Simulation summary

| Crystal | Case | Theory | Remark | Result |
|---|---|---|---|---|
| MgAl2S4 on MoTe2 | - | r2SCAN+rVV10 with HSE06 band edges | this method failed a lab check: barrier for holes | hole barrier from the lower sheet into the upper 0.935 eV |
| film of Os (0001) on berlinite-type GaPO4 (01−12) | - | r2SCAN+rVV10 | - | spacing 2.02 Å |
| O substituting for As at the In0.5Al0.5As/In0.5Ga0.5As(001) heterointerface | 1.44×10¹⁴ per cm² | r2SCAN meta-GGA | - | energy relative to the main interface site (in place of As, in the interior of In0.5Ga0.5As) 1.00 eV; energy relative to the main interface site (in place of As, in the seventh atomic layer of In0.5Ga0.5As) 1.00 eV; energy relative to the main interface site (in place of As, in the third atomic layer of In0.5Ga0.5As) 1.01 eV; energy relative to the main interface site (in place of As, in the first atomic layer of In0.5Ga0.5As) 0.45 eV; energy relative to the main interface site (in place of As, in the second atomic layer of In0.5Al0.5As) 0.00 eV; energy relative to the main interface site (in place of As, in the interior of In0.5Al0.5As) 0.02 eV |
| P63/mmc AuSn(10-11) on I4/mmm Ba2HfS4(001) | - | r2SCAN+rVV10 | - | shortest distance across 2.50 Å; interface dipole 1.49 eV |
| P63mc CuI(10-10) on I4/mmm Sm2O2Te(102) | - | r2SCAN+rVV10 | - | work of separation 0.55 J/m²; shortest distance across 1.90 Å; interface dipole 1.24 eV |
| ZrVSi/GaP (110) stack | - | r2SCAN meta-GGA | - | interface energy -0.16 J/m² |
| Y0.6Mg0.4O1.3/GaN insulator-semiconductor interface | - | r2SCAN meta-GGA | a learned potential made the glass | insulator density 4.357 g/cm³; insulator's optical permittivity 3.510 |
| MoPt2Si3/CdS (0001) stack | - | r2SCAN with HSE06 band edges | this method failed its lab check | electron barrier 0.29 eV; hole barrier 1.88 eV |
| substitutional Zr on the Mo site at the Mo(110)/4H-SiC(0001) interface | 1.22×10¹⁴ per cm² | HSE06 hybrid DFT | the cell has a built-in field; an idealized interface; the same calculation in r2SCAN failed its lab check on Si and Ge | electron barrier 2.02 eV; hole barrier 1.12 eV |
| film of Rh (111) on Ga2O3 (0001) (corundum type) | - | r2SCAN+rVV10 | - | spacing 2.01 Å |
| P in place of Si at the interface of TiSi(001) on Si(111) | 1.95×10¹⁴ per cm² | r2SCAN meta-GGA | an idealized interface; this method failed its lab check | electron barrier 0.15 eV; hole barrier 0.62 eV |
| Zr3Ta/HfO2 interface | - | r2SCAN with HSE06 band edges | a learned potential made the glass; doubtful | hole barrier 4.397 eV |
| Zr3Ni/Al2O3 interface | - | r2SCAN meta-GGA | a learned potential made the glass; this method failed a lab check: effective work function on HfO₂ | effective work function 3.678 eV |
| Mo0.25W0.75Te2 on GaSe | - | r2SCAN+rVV10 | - | binding energy 14.52 meV/Å²; spacing 3.777 Å; interface dipole -0.03 eV |
| W2B/diamond (110) stack | - | r2SCAN meta-GGA | - | interface energy 4.65 J/m² |
| V2B3/InGaAs2 (001) stack | - | r2SCAN meta-GGA | - | interface energy 1.85 J/m² |